OH-terminated amorphous SiO2 (4.1 OH nm⁻²), N atom (in C7H20NSi, which has no bond to the surface; bonded to H, 2 C and Si; donating an H bond to O) of reacted SiMe3(NEt2) (turned into C7H20NSi (with H from the slab, with no bond to the surface)), adsorbate coverage of 0.69 per nm² by PBEsol ΔSCF on r2SCAN+rVV10 geometries (remark: its lab check passed, but had no case like this; one small patch, and a learned potential made the glass; the surface is metastable, as it has a lower form; other products may be lower) -> core-level N 1s binding energy (from the vacuum level of the adsorbate-free surface, calibrated to one measured line) 405.95 eV
amorphous InGaZnO4, In atom (bonded to 6 O; 3.57 Å from the defect) at interstitial H (charge -1; as H on metal; nearest metals Zn at 1.6 Å, Zn at 1.7 Å, Zn at 3.0 Å, Ga at 3.1 Å and Zn at 3.2 Å) by DFT-r2SCAN (remark: such values missed their lab check, which had only other elements; a learned potential made the glass; usually not the lowest form at this charge) -> quadrupole coupling C_Q of ¹¹⁵In -160 MHz, field-gradient asymmetry η 0.27
amorphous Al2O3 surface with an OH density of 7.2 nm⁻², reaction C2H2N3* + H2 → triazole + H* at a full inhibitor layer of 1,2,4-triazole (bound by triazole + OH* → C2H2N3* + H2O; 2.7 per nm²), at a gas pressure of 10 Pa, in a 1.11 nm² simulation cell by transition-state theory on HSE06-D3(BJ)//r2SCAN+rVV10 (remark: r2SCAN+rVV10 missed its lab check on layers' densities and losses; one patch of a glass that a learned potential made; the slab has a lower form) -> log10 of the net rate per site in s⁻¹, ignoring competing reactions (150 °C) -29.2, log10 of the net rate per site in s⁻¹, ignoring competing reactions (250 °C) -23.1, log10 of the net rate per site in s⁻¹, ignoring competing reactions (350 °C) -18.9, log10 of the net rate per site in s⁻¹, ignoring competing reactions (450 °C) -15.9
isolated neutral Br–Hf diatomic system, lowest-lying state found, measured from the free-atom dissociation limit by scalar-relativistic ωB97M-V (remark: not checked against measurements; lacks spin-orbit coupling, which matters here) -> interaction energy (1.8 Å apart) 3.053 eV, interaction energy (2 Å apart) -1.792 eV, interaction energy (2.2 Å apart) -3.762 eV